DFT results

According to DFT-r2SCAN, a neutral vacancy on the La sublattice (V$_{La}$) (site 1 of 2) in La$_{2}$LuO$_{6}$Y in R3 (30 atoms per supercell, pure elements as reference) has a ΔE$_{f}$ of 13.1 eV.
At the r2SCAN+rVV10 level, a two-dimensional structure of GeO in Pmn2$_{1}$ (layer number N = 1) shows a formation energy of -1.1 eV per atom.
At the PET-MAD-S 1.6 (machine-learned potential) level, a Lu-on-Ba substitution (Lu$_{Ba}$) in Ba$_{2}$N$_{2}$Ru in I4/mmm (1 out of 10) shows a substitution energy of -0.6 eV.
According to DFT (LDA), a Sn-on-Ta substitution (Sn$_{Ta}$) in M'-O$_{4}$TaY (1 out of 4) has a total spin moment per cell of 1 μB and a maximum site-projected spin moment of 0.260 μB.
At the PBEsol+SOC level, MgZnPbMnO6 in R3 shows a total magnetic moment per atom of 0.3 μB/atom.
According to DFT-PBEsol, a Pd-on-Pt substitution (Pd$_{Pt}$) in BiCePt in F$\bar{4}$3m (1 out of 8) has a DOS within ~0.4 eV of E$_{F}$ of 2.621 states/eV per atom, a spin polarization near the Fermi level of 66.97 %, a total spin moment per cell of 7.482 μB and a maximum site-projected spin moment of 0.803 μB.
According to DFT-HSE06, a neutral vacancy on the Cu sublattice (V$_{Cu}$) (site 4 of 4) in Cu$_{9}$Ga$_{2}$Zn in P4/mmm (simulation box of 48 atoms) has a DOS within ~0.4 eV of E$_{F}$ of 0.219 states/eV per atom.
According to DFT-PBEsol, the (110) surface of HfTiGe4 in C2/m (8.9 Å film) has a calculated band-gap energy of 0.0 eV.
According to MS-PBEl, the (110) surface of WFePt2 in P4/mmm (7.7 Å film) (remark: doubtful: it includes the strain energy of another functional's geometry) has a γ$_{surf}$ of 2.7 J m⁻².
According to rev-vdW-DF2, a sheet of SnGeSe4 in P2/m (1 layer) has a CBM depth below vacuum of 5.7 eV.
According to r2SCAN+rVV10, a neutral vacancy on the In sublattice (V$_{In}$) in AlInMg$_{6}$ in P4/mmm (simulation box of 32 atoms) has a DOS within ~0.4 eV of E$_{F}$ of 0.371 states/eV per atom.
At the r2SCAN+D4 level, the BiBr$_{5}$Sr$_{4}$(1 0 0) surface in C2/m (d$_{slab}$ = 9.2 Å) shows an E$_{vac}$ − E$_{VBM}$ of 3.5 eV.
At the vdW-DF3-opt2 level, a Ti-on-Hf substitution (Ti$_{Hf}$) in HfV$_{4}$Zr in F$\bar{4}$3m (1 out of 4) shows a DOS within ~0.4 eV of E$_{F}$ of 1.815 states/eV per atom.
At the DFT-r2SCAN level, As$_{4}$Hf$_{3}$Ti$_{4}$Zr in Amm2 shows a DOS within ~0.4 eV of E$_{F}$ of 0.522 states/eV per atom, a G$_{Hill}$ of 76.52 GPa, a Hill-averaged Young's modulus of 196.2 GPa, an energy of mixing ΔE$_{mix}$ (reference states: ZrTiAs and HfTiAs, both in space group I4/mmm) of 0.736 meV/atom, a Voigt-Reuss-Hill Poisson ratio ν$_{VRH}$ of 0.282 and a polycrystalline longitudinal sound velocity of 5.316 km/s.
According to N12, the (110) surface of MgAgSn in I4/mmm (4.5 Å film) (remark: doubtful: it includes the strain energy of another functional's geometry) has a γ$_{surf}$ of 0.7 J m⁻².
According to SevenNet-l3i5 (machine-learned potential), Ru substituting for Ir in Sc2Ir in Fd-3m (1 in 8) has a substitution energy of 1.1 eV.
At the MACE-MPA-0 (machine-learned potential) level, AlLa$_{2}$Pt in R3m shows a lowest ω$_{opt}$(Γ) (< 0 if imaginary) of 70.76 cm^-1.
According to MS0, a neutral vacancy on the In sublattice (V$_{In}$) in Cl$_{6}$In$_{2}$MnPb in R$\bar{3}$ (30 atoms per supercell, pure elements as reference) (remark: doubtful: it includes the strain energy of another functional's geometry) has a ΔE$_{f}$ of 1.4 eV.
According to PBEsol+DMFT, MoO$_{4}$Tl in Cmmm has a maximum long-time d-shell magnetic moment in the paramagnetic phase of 0.879 μB and a maximum equal-time d-shell moment of 1.659 μB.
According to DFT-r2SCAN, the (100) surface of Fe4Ni5 in I4/mmm (11.3 Å film) has a total magnetic moment per atom of 1.7 μB/atom.
At the DFT-r2SCAN level, a neutral vacancy on the Ir sublattice (V$_{Ir}$) (5-fold site) in Ir$_{3}$La$_{2}$Si$_{4}$Ti in P$\bar{4}$m2 (simulation box of 30 atoms) shows an average outward relaxation of the first-neighbor shell around the defect of 0.167 Å and a max. displacement of host atoms of 0.256 Å.
At the DFT-r2SCAN level, the Ge$_{2}$NiSr(0 0 1) surface in Cmcm (d$_{slab}$ = 4.2 Å) shows an average distance from each atom to its closest neighbor of 2.555 Å, a slab thickness d between the centres of the outermost atoms of 2.534 Å and a minimum interatomic distance of 2.316 Å.
According to HISS+SOC, As$_{4}$Ba$_{3}$Si$_{2}$ in C2/c has a calculated band-gap energy of 1.5 eV.
At the DFT-r2SCAN level, CN$_{5}$Nb$_{6}$ in P$\bar{6}$m2 shows a lattice constant a of 2.970 Å and a length of lattice vector c of 17.22 Å.
According to HSEsol, a (110) surface slab of MoNb$_{4}$ (t$_{film}$ ≈ 10 Å, surface ∥ parent {310}_cubic) has a calculated band-gap energy of 0.0 eV.
According to HISS, the As$_{4}$GaIn$_{4}$P(0 1 0) surface in Cm (d$_{slab}$ = 4.2 Å) has a calculated E$_{g}$ (direct) of 2.553 eV.
At the HSE12+SOC level, C$_{8}$Hf$_{2}$Nb$_{2}$TaTi$_{3}$ in P1 shows a calculated band-gap energy of 0.0 eV.
According to DFT-PBEsol, a neutral Ga-on-Mg antisite defect (Ga$_{Mg}$) (12-fold site) in Ga$_{4}$Mg$_{3}$Zn in P$\bar{1}$ (simulation box of 32 atoms) has a DOS within ~0.4 eV of E$_{F}$ of 0.360 states/eV per atom.
According to DFT-PBEsol, a neutral vacancy on the C sublattice (V$_{C}$) in AlCLaY$_{2}$ in P4/mmm (simulation box of 40 atoms) has a DOS within ~0.4 eV of E$_{F}$ of 0.640 states/eV per atom.
At the DFT-HSE06 level, Co replacing Fe (site 1 of 2) in α-FeMoO4 in C2/m (sublattice concentration 1/4) shows a substitution energy of 0.0 eV.
According to DFT-PBEsol, the CoCuNi$_{2}$(1 0 0) surface in I4/mmm (d$_{slab}$ = 7.0 Å) has an average distance from each atom to its closest neighbor of 2.410 Å, a slab thickness d between the centres of the outermost atoms of 5.378 Å and a minimum interatomic distance of 2.394 Å.
At the DFT-r2SCAN level, Al$_{16}$Ir$_{7}$Ti$_{6}$ in Fm$\bar{3}$m (remark: doubtful) shows a DOS within ~0.4 eV of E$_{F}$ of 0.496 states/eV per atom.